Simulation summary

At the r2SCAN meta-GGA level, an As dangling bond (backed by one Al, one Ga and one In) near the interface of Al2O3 on As-terminated In0.5Ga0.5As(001) (1.1 Å into the In0.5Ga0.5As from interface 1, the upper As-terminated (001) face of In0.5Ga0.5As against Al2O3, total charge 0, reaction: As-H + H′2 → As-H′ + HH′) (remark: one path at one site in one model; an end point may not be fully relaxed; more than one step, with one saddle converged; the path dips below its end; only H's modes are counted; not checked against measurements) shows a zero-point energy correction to the forward activation energy, with hydrogen of -0.123 eV, a ZPE correction to the forward barrier (D) of -0.087 eV, a zero-point shift of the backward barrier, protium of -0.123 eV, a ΔZPE‡_rev (D) of -0.087 eV, a zero-point energy correction to the reaction energy, with hydrogen of -0.001 eV and a zero-point energy correction to the reaction energy, with deuterium of -0.001 eV.